Simulation summary

[r2SCAN+rVV10] amorphous SiO2 surface with 4.1 OH nm⁻², etch step (*O)2SiF(OH) + HF(g) → (*O)2SiF2 + H2O(g) (HF replacing OH), starting geometry around one Si atom: Si-F bond of 1.59 Å, Si-O bonds of 1.59, 1.61 and 1.63 Å, in a cell of 1.45 nm² (remark: this method missed its lab check on barriers; one patch of a glass that a learned potential made; one site of one small amorphous model; the reference surface relaxed to a lower form; the surface is metastable, as it has a lower form): activation barrier (from the adsorbed state) = 0.89 eV, transition-state energy (relative to the separated reactants) = 0.37 eV, reverse barrier (from an intermediate) = 1.09 eV
[DFT-HSE06] ordered Hf0.5Zr0.5O2 (space group Pc, #7), substitutional C on the O site (C_O), polar orthorhombic phase, Hf and Zr in alternate (001) planes, charge +3, spin 1/2, on the O site with 2 Hf and 2 Zr at a mean 2.19 Å, about C1 symmetry, nucleus: O with 2 Zr at 2.12 to 2.30 Å and 2 Hf at 2.12 to 2.33 Å, 2.76 Å from the atom with the most spin (remark: the sign means little, as η is near 1): quadrupole coupling eQVzz/h of ¹⁷O = 0.75 MHz, field-gradient asymmetry η = 0.96